crystal & symmetry & case & theory & remark & result & experimental value \\
\hline
tetragonal (P42/nmc) HfO$_{2}$:Sc with Sc at a cation-site fraction of 6.25% and compensating V_O at an O-site fraction of 1.56% & - & epitaxially strained to the (111) plane of the polar phase at -3% biaxial strain, in its own lowest-energy orientation, single Hf$_{30}$Sc$_{2}$O$_{63}$ SQS & r2SCAN+rVV10 & not checked against measurements; the tetragonal cell is distorted, and is tetragonal only on average & pseudocubic short-axis length 5.100 Å; intermediate-length cell edge in the pseudocubic setting 5.102 Å; longest edge of the pseudocubic cell 5.237 Å & - \\
cubic diamond (C) & - & As$_\text{C}$, under the most favourable growth conditions for the dopant, Δμ_As = 0 eV and Δμ_C = 0.12 eV relative to the elemental phases & r2SCAN with HSE06 band edges & not converged with the cell's size; not checked against measurements & defect formation energy at the valence band maximum (q = +1) 5.90 eV; defect formation energy at the valence band maximum (q = 0) 10.93 eV; formation energy ΔE$_{f}$ with the Fermi level at the center of the bandgap 8.55 eV & - \\
gas-phase diatomic TeBr dissociating to Te + Br & - & - & PBE0-D3(BJ)//ωB97X-D3(BJ) & not checked against measurements & bond dissociation energy (BDE) at 0 K 2.33 eV & - \\
cerium-doped ZrO$_{2}$ in the polar Pca2_1 phase, Ce on 6.25% of cation sites & - & (111) thin film, in-plane biaxial strain 0%, one Zr$_{30}$Ce$_{2}$O$_{64}$ quasirandom supercell, homogeneous ferroelectric switching along the polar/spacer layer-exchange path & DFT-PBEsol & not checked against measurements & polarization switching barrier 30.6 meV per formula unit; energy offset of the reversed-polarization state from the starting state, without dopant migration 0.0 meV per formula unit; P$_{sp}$ (half the switching charge along c) 51.3 μC cm⁻² & - \\
gaseous SiN & - & name: silicon mononitride & ωB97X-D3(BJ) & - & q$_{Hirshfeld}$(Si) 0.35 e; q$_{Hirshfeld}$(N) -0.35 e; unpaired spin population on silicon from Hirshfeld analysis 0.19; unpaired spin population on nitrogen from Hirshfeld analysis 0.81 & - \\
interstitial H in amorphous In-Ga-Zn oxide (In:Ga:Zn = 2:2:1) & - & 168-atom sample no. 7 & DD-PBE0 + transition-state theory with r2SCAN prefactors & a learned potential made the glass; the activation energy is too high, to judge by measurements & log10 of the defect diffusivity in cm²/s, charge +1, 100 °C -17.7; log10 of the defect diffusivity in cm²/s, charge +1, 200 °C -14.3; log10 of the defect diffusivity in cm²/s, charge +1, 300 °C -12.0; log10 of the defect diffusivity in cm²/s, charge +1, 400 °C -10.4 & - \\
β-Si3N4(0001) with 6.0 NH2 and 6.0 NH per nm² & - & C atom (in C13H17HfO; bonded to H, 2 C and Hf; one of 8 alike) of the adsorbed product of the step N-H* + Hf(MeCp)2Me(OMe) → N-Hf(MeCp)2(OMe)* + CH4, coverage 0.67 per nm² & HSE06 ΔSCF on r2SCAN+rVV10 geometries & its lab check passed, but had no case like this; the product may have lower forms & E$_{B}$(C 1s) (adsorbate-free surface E$_{vac}$ = 0, calibrated to one experimental line) 288.84 eV & - \\
bare Ru(0001) & - & reaction TaCl5 → TaCl4* + Cl* at a full inhibitor layer of aniline (bound by aniline → C6H6N* + ½ H2; 1.9 per nm²), 1.57 nm² cell & r2SCAN+rVV10 & the inhibitors move aside, over an unknown barrier & d(Ta–Cl) of the reacting pair at the TS 3.16 Å; d(Ta–Ru) of the reacting pair at the TS 2.86 Å; d(Cl–Ru) of the reacting pair at the TS 2.48 Å & - \\
amorphous InGaZnO4 & - & O atom (neighbours In at 2.05 Å (which has 5 O), In at 2.06 Å (5 O), In at 2.19 Å (6 O)), defect-free, quenched sample 4, 1 eV broadening, energy scale calibrated to ZnO's measured peak & r2SCAN with half a core hole & not checked against measurements; a learned potential made the glass & O K-edge XANES peak height (absolute cross section, peak 1 of 2) 0.99 Mb; O K-edge XAS intensity at the top of peak 2 of 2 (as a cross section) 0.92 Mb & - \\
α-cristobalite SiO2(101) with 4.9 single silanols per nm² & - & etch step (*O)SiF3 + HF(g) → *OH + SiF4(g) (HF breaking the last Si-O back bond, with a neighbouring group of the surface as the proton's relay; once the site has reacted with 2 HF), 1.63 nm² cell & transition-state theory on ωB97M-V//r2SCAN+rVV10 with a CCSD(T) cluster correction & r2SCAN+rVV10 missed its lab check on barriers & log10 r (r in s⁻¹ per free site) from the gas phase at 1 Torr, 25 °C -21.5; log10 r (r in s⁻¹ per free site) from the gas phase at 1 Torr, 250 °C -12.1; log10 r (r in s⁻¹ per free site) from the gas phase at 1 Torr, 600 °C -7.1; common logarithm of the elementary-step rate constant in s⁻¹ at 25 °C, referenced to the adsorbed state -21.3; common logarithm of the elementary-step rate constant in s⁻¹ at 250 °C, referenced to the adsorbed state -7.8; common logarithm of the elementary-step rate constant in s⁻¹ at 600 °C, referenced to the adsorbed state -0.6 & - \\
polar orthorhombic (Pca21) Hf0.5Zr0.5O2 with Gd on 12.5% of the cation sites and compensating vacancies on 3.12% of the O sites & - & stress-free, one quasi-random Hf14Zr14Gd4O62 cell & DFT-r2SCAN & - & mean strain-clamped static permittivity, electronic plus ionic 24.8; static dielectric tensor component ε$_{11}$ at fixed strain, with 1 along the long axis a 21.1; static dielectric constant along b at fixed strain 25.1; static dielectric constant along the polar c axis at fixed strain 28.3 & - \\
hexagonal VN & P$\bar{6}$m2 & Cu$_\text{N}$ & RPBE on r2SCAN geometries & not checked against measurements & heat of solution of copper (references: bulk Cu, N$_{2}$) 7.88 eV & - \\
a single Ru adatom at a close-packed step of fcc Co(100) & - & - & transition-state theory on r2SCAN+rVV10 with RPBE's prefactor & this method missed its lab check on barriers; the adatom is metastable, as it's lower once it enters or rearranges the surface & terrace hopping rate per path at 25 °C 0.25 s⁻¹; terrace hopping rate per path at 100 °C 100 s⁻¹; terrace hopping rate per path at 250 °C 100000 s⁻¹; terrace hopping rate per path at 400 °C 4.5e+06 s⁻¹ & - \\
gas-phase reaction SiMe(OMe)3 + NH3 → Si(NH2)(OMe)3 + CH4 & - & - & ωB97M-V//PBE0-D3(BJ) & - & ΔH(298 K) of reaction -64.8 kJ/mol; ΔG$_{r}$ at 298 K and 1 bar -62 kJ/mol; ΔG$_{r}$ at 500 K and 1 bar -60 kJ/mol; ΔG$_{r}$ at 700 K and 1 bar -58 kJ/mol & - \\
bond-cleaving attack of HF, accompanied by HCl, on the Si–N bond of the Si3N4 cluster model Si(NH$_{2}$)$_{3}$-N(SiH$_{3}$)$_{2}$ in water & - & with 3 extra water molecules treated explicitly, 1 mol L⁻¹ preassembled etchant, via an associative pathway & LC-ωPBE-D3(BJ)/SMD//B3LYP-D4 & this method missed its lab check; in ωB97M-V/SMD it lies below a neighboring minimum, so is no barrier from that side & ΔG‡ for H transfer via TS3 measured from the separated reactants at 25 °C -84.1 kJ/mol & - \\
clean NiAl(110) & - & surface Al atom (bonded to 6 Ni and Al, and to 2 F of the adsorbate; 0.3 Å above the adsorbate-free surface's top heavy atom) beside reacted SF4 (split into S (on Al and Ni), 2 × F (on Al and Ni) and 2 × F (on Al)), adsorbate coverage of 1.08 per nm² & r2SCAN ΔSCF on r2SCAN+rVV10 geometries & its lab check passed, but had no case like this; its calibration, in a metal, may not carry over; other products may be lower & Al 2p3/2 core-level binding energy relative to E$_{F}$ (calibrated against one experimental peak) 73.39 eV & - \\
O atom elimination from In(O)H upon gas-phase electron capture to leave the InH⁻ anion & - & - & ωB97M-V//ωB97X-D3(BJ) & not checked against measurements & thermochemical threshold at 0 K 2.98 eV & - \\
cubic TiN & Fm$\bar{3}$m & - & DFT-r2SCAN & - & K$_{0}$ 296 GPa & bulk modulus = 325 GPa (cubic) \\
Cu adatom on pseudomorphic 2 ML Pt/Ir(111) & - & - & transition-state theory on PBEsol with r2SCAN+rVV10's prefactor & not checked against measurements; the added element's arrangement is assumed & hopping rate per path in the easiest direction at 25 °C 4.5e+09 s⁻¹; hopping rate per path in the easiest direction at 100 °C 1.6e+10 s⁻¹; hopping rate per path in the easiest direction at 250 °C 6.7e+10 s⁻¹ & - \\
zircon-type ZrSiO$_{4}$ & - & V$_\text{Zr}$, charge -3, spin 1/2, about Cs symmetry, nucleus: Zr with 8 O at 1.97 to 2.38 Å, 2.37 Å from the atom with the most spin & DFT-HSE06 & this charge is never the stable one; the state is in doubt; the isotropic part is numerically unsure by about 3 MHz; the isotropic part lacks core polarization & A(⁹¹Zr) principal value (smallest in magnitude) 7.35 MHz; ⁹¹Zr principal hyperfine coupling constant of intermediate magnitude 7.90 MHz; zirconium-91 principal hyperfine coupling (largest in magnitude) 8.66 MHz & - \\
dissociation of Ni(CO)$_{4}$* into Ni(CO)$_{3}$* and CO* on the Ni/Si-terminated NiSi(111) surface precovered with 5.2 Si atoms per nm² & - & supercell area of 1.16 nm² & rev-vdW-DF2 & this method missed its lab check on clean surfaces' barriers; the surface itself rearranges; an adsorbed state may be short-lived; the barrier may be far too high, as the top wasn't joined to the reactant; no saddle, as the path falls straight to the products & barrier along the proposed path, relative to the adsorbed reactant 0.29 eV & - \\
F-substituted α-Al$_{2}$O$_{3}$(0001) (initially bare, 0.7 O replaced per nm², 2 F per replaced O) & - & reaction O(surface) + F2(g) → 2 F(surface) + 1/2 O2(g), 1.37 nm² supercell & r2SCAN+rVV10 & not checked against measurements & mean reaction energy between zero coverage and this coverage -5.77 eV & - \\
freestanding (011)-oriented Hf$_{0.5}$Zr$_{0.5}$O$_{2}$ thin film 3 cation layers thick, cut from the ferroelectric orthorhombic Pca2_1 phase & - & adsorbate-free, polar axis c, Hf and Zr ordered in alternate layers, +/− faces defined by the as-cleaved polarization & r2SCAN+rVV10 & not checked against measurements; the film left that phase as it relaxed, and what it became depends on the search & mean bond length of oxygen with 2 cation neighbours on the negatively polarised face 1.97 Å; avg. O Bader charge (bound to 2 cations, negative polar face) -1.22 e; mean bond length of oxygen with 3 cation neighbours on the negatively polarised face 2.11 Å; avg. O Bader charge (bound to 3 cations, negative polar face) -1.34 e & - \\
a regular Si-Si bond with added NH near the interface of nitrided SiO2 on Si(001) & - & 1.2 Å into the Si from interface 1 & DFT-HSE06 & one site in one model; this method missed its lab check & isotropic hyperfine coupling constant A$_{iso}$ of the 29Si nucleus with the most spin density, charge state -1 -296.6 MHz & - \\